formula & space group & method & formation energy [eV per atom] \\
\hline
HgBe3S2Se2 & Pmm2, #25 & PET-OMat-S (machine-learned potential) & -0.67 \\